DFT results

Within r2SCAN+rVV10, monoclinic K₂PaCl₆ (C2/m) is found to have an electron effective mass along the b axis of 11 m0, an electron effective mass in a direction tilted 3 degrees from the perpendicular to the ab plane of 14 m0 and an electron effective mass in a direction tilted 3 degrees from the a axis of 19 m0. RbTl2UCl6 (R3) was studied in r2SCAN+U, where its net spin moment equals 0.3 μB per atom. LaY2In2 (P-1) was studied in r2SCAN, where its indium 5s occupation number per atom equals 1.2, its indium 5s band centre (filled states only, Fermi level at zero) equals -5.52 eV, its indium 5p occupation number per atom equals 2.3 and its indium 5p band centre (filled states only, Fermi level at zero) equals -1.63 eV. orthorhombic Sr₂RhO₅ (Pnma) was studied in r2SCAN shifted to the HSE06 gap, where its long-wavelength refractive index equals 2.83, its ion-clamped dielectric constant equals 7.99, its n(589 nm) equals 3.49, its static electronic birefringence equals 0.097, its birefringence Δn at 589 nm equals 0.335 and its direct optical absorption onset E_onset at 1 μm⁻¹ equals 1.60 eV. La2AgAl4Ge3 (P-4m2) was studied in r2SCAN, where its N_5d(EF) of La in states/(eV·La atom) equals 0.63, its N_4f(EF) of La in states/(eV·La atom) equals 0.15, its N_4d(EF) of Ag in states/(eV·Ag atom) equals 0.056, its N_3p(EF) of Al in states/(eV·Al atom) equals 0.22, its N_4s(EF) of Ge in states/(eV·Ge atom) equals 0.084 and its N_4p(EF) of Ge in states/(eV·Ge atom) equals 0.15. orthorhombic Ni₄GeP (Pnma) was studied in r2SCAN, where its abs. cross section per particle volume (small sphere in water, 400–700 nm) equals 17 μm²/μm³ and its abs. cross section per particle volume (small sphere in water, 700–1350 nm) equals 4.0 μm²/μm³. Within r2SCAN, PdPt8B5 (C2/m) is found to have a density of states at the Fermi energy of 0.18 per eV per atom. Within r2SCAN+rVV10, orthorhombic K₃MoO(SH)S₃ (Pmn2₁) is found to have a hydrogen 1s occupation number per atom of 0.8, a centre of gravity of the occupied H 1s states with respect to the top of the valence band of -6.41 eV, a sulfur 3p occupation number per atom of 4.7 and a centre of gravity of the occupied S 3p states with respect to the top of the valence band of -1.39 eV. Within r2SCAN, Y2W2C3 (C2/m) is found to have a Vzz(Y) of -3.12 ×10²¹ V/m², an Y-site field-gradient asymmetry parameter of 0.05, a Vzz(W) of -43.9 ×10²¹ V/m² and a W-site field-gradient asymmetry parameter of 0.30. orthorhombic Ag₅ZnGa₂ (Pbam) was studied in r2SCAN, where its ε″ (interband, 3 eV) equals 6.9 and its ε″ (interband, 5 eV) equals 3.9. Within r2SCAN, orthorhombic SrBiO₂Br (Cmcm) is found to have a bromine 4p occupation number per atom of 5.7 and a centre of gravity of the occupied Br 4p states with respect to the top of the valence band of -1.88 eV. Within r2SCAN, Na3CmF8 (I4/mmm) is found to have an E_form (SOC) of -3.028 eV per atom and a density of states at the Fermi energy including spin-orbit interaction of 0.35 per eV per atom. Within r2SCAN shifted to the HSE06 gap, tetragonal SrPbMo₂O₈ (I-4m2) is found to have a direct optical absorption onset E_onset at 1 μm⁻¹ of 4.99 eV, a theoretical optical absorption onset relative to Eg of 0.14 eV, a direct optical absorption onset E_onset at 10 μm⁻¹ of 5.00 eV, a linear absorption coefficient (direct transitions, 589 nm) of 0.00 per μm and a theoretical maximum power conversion efficiency of a 0.5 μm thick solar cell from direct absorption of 0.0 %. cubic La₁₂Co₆Pt (Im-3) was studied in r2SCAN, where its net spin moment equals 0.0 μB per atom. Within r2SCAN + SOC, orthorhombic MnFeAl₂ (Pmm2) is found to have a magnetocrystalline anisotropy K of 0.41 MJ/m³ and a magnetic anisotropy ΔE of 0.068 meV per magnetic atom. rhombohedral LaMgAg₂Au₄ (R-3m) was studied in r2SCAN, where its real part of the dielectric function at 633 nm equals -12 and its imaginary dielectric function ε2(633 nm) equals 17. Within r2SCAN, hexagonal Pr₈CoGa₃ (P6₃mc) is found to have a gallium 4p occupation number per atom of 2.3 and a gallium 4p band centre (filled states only, Fermi level at zero) of -1.52 eV. triclinic CsC₂N₇O₆ (P-1) was studied in r2SCAN, where its B/G equals 2.01, its longitudinal sound velocity equals 2.47 km/s, its vt equals 1.35 km/s, its Debye sound velocity vD equals 1.51 km/s, its Debye temperature θD equals 183 K and its minimum lattice thermal conductivity κ_min equals 0.48 W m-1 K-1. Within r2SCAN+rVV10, Rb2PmSmTe4 (P2/m) is found to have an enthalpy of formation of -1.7 eV per atom. orthorhombic SrCaPdCu (Amm2) was studied in r2SCAN, where its reflectance at 450 nm equals 44 %, its reflectance at 550 nm equals 55 %, its reflectance at 633 nm equals 59 % and its reflectance at 650 nm equals 59 %. SrIrGe3 (I4mm) was studied in r2SCAN, where its average partial charge on strontium by Bader partitioning equals 1.40 e, its average partial charge on iridium by Bader partitioning equals -1.20 e and its average partial charge on germanium by Bader partitioning equals -0.07 e. Within r2SCAN, orthorhombic Ti₄CuO₂ (Cmcm) (remark: metallic, and in good metals electrons carry most of the heat) is found to have a B/G of 2.01, a longitudinal sound velocity of 7.51 km/s, a vt of 4.11 km/s, a Debye sound velocity vD of 4.58 km/s, a Debye temperature θD of 596 K and a minimum lattice thermal conductivity κ_min of 1.7 W m-1 K-1. tetragonal Y₂MgAu₄Si₃ (P-4m2) was studied in r2SCAN (remark: metallic, and in good metals electrons carry most of the heat), where its B/G equals 2.44, its longitudinal sound velocity equals 4.33 km/s, its vt equals 2.23 km/s, its Debye sound velocity vD equals 2.50 km/s, its Debye temperature θD equals 279 K and its minimum lattice thermal conductivity κ_min equals 0.69 W m-1 K-1. La4S2Br3 (P-3m1) was studied in r2SCAN+rVV10, where its nearest-neighbour La–S distance equals 2.87 angstrom and its nearest-neighbour La–Br distance equals 3.07 angstrom.